Calculated properties

formula & case & theory & remark & result \\
\hline
gas-phase dissociation ScCl2(NHMe)⁻ → ScCl(NHMe) + Cl⁻ & - & ωB97M-V//ωB97X-D3(BJ) & not checked against measurements & dissociation energy at 0 K 2.90 eV \\
In_Mo in free-standing monolayer 2H-MoTe$_{2}$ & - & hybrid DFT (HSE06) & the spin is unsure; such sites, shapes and spins missed their lab check & total magnetic moment (spin only) in charge state +1 4 μ_B; total magnetic moment (spin only) in charge state 0 3 μ_B \\
m-ZrO$_{2}$ & Si$_\text{Zr}$ defect, charge 0, C1 symmetry, local vibrational mode: the 2nd highest of 3 & DFT (r2SCAN) & its lab check passed, but had no case like this; the structure may be metastable in r2SCAN & harmonic frequency ω 855 cm-1; harmonic wavenumber for ²⁸Si → ³⁰Si isotopic substitution at the Si atom of the defect 850 cm-1 \\
gas-phase reaction ZnCl2(SMe2) → ZnCl2 + Me2S & - & ωB97M-V//PBE0-D3(BJ) & not checked against measurements & bond dissociation enthalpy at 298 K 70.7 kJ/mol; Gibbs free energy of reaction at 298 K and 1 bar 33 kJ/mol; Gibbs free energy of reaction at 500 K and 1 bar 6 kJ/mol; Gibbs free energy of reaction at 700 K and 1 bar -21 kJ/mol \\
calcium-doped HfO$_{2}$ in the polar Pca2_1 phase, Ca on 3.12% of cation sites with compensating V_O on 1.56% of O sites & on a (001) polar-phase template at -3% epitaxial strain, in its own energetically favored orientation, one Hf$_{31}$CaO$_{63}$ quasirandom configuration & HSE06 on r2SCAN+rVV10 geometries & not checked against measurements & relative energy (polar Pca2_1 film = 0) -72.6 meV per formula unit \\
rock-salt ZnO & stress-free, space group Fm-3m, pseudocubic axes a ≤ b ≤ c & DFT (PBEsol) & the same calculation in r2SCAN+rVV10 missed its lab check; the relaxation didn't fully converge & ω$_{soft}$ (E ∥ a) 234 cm-1; soft-mode frequency (E ∥ b) 234 cm-1; soft-mode frequency (E ∥ c) 234 cm-1 \\
α-cristobalite SiO$_{2}$(101) with single silanols (one OH per surface Si) at 4.9 per nm² & reaction O-SiMe2(NMe2)* + H2O → O-SiMe2(OH)* + HNMe2 (co-reactant's ligand exchange; following O-H* + SiMe2(NMe2)2 → O-SiMe2(NMe2)* + HNMe2; the grafted Si is bonded to one O of the surface), surface cell area 1.63 nm² & rev-vdW-DF2//r2SCAN+rVV10 & r2SCAN+rVV10 missed its lab check on barriers; a higher saddle may lie on the way & surface reaction barrier from the adsorbed reactant, E$_{act}$ 0.90 eV; E$_{TS}$ − E(separated reactants) 0.20 eV; backward barrier from the adsorbed products 0.55 eV \\
barium-doped HfO$_{2}$ in the polar Pca2_1 phase, Ba on 3.12% of cation sites with compensating V_O on 1.56% of O sites & stress-free, one Hf$_{31}$BaO$_{63}$ SQS, homogeneous ferroelectric reversal, oxygen shifting across the cation planes via the Pbcm phase & DFT (LDA) & not checked against measurements & switching barrier E$_{b}$ 154.3 meV per formula unit; E$_{reversed}$ − E$_{initial}$ (dopants fixed in place) -0.2 meV per formula unit; c-axis spontaneous polarization, half the polarization change on switching 64.4 μC cm⁻² \\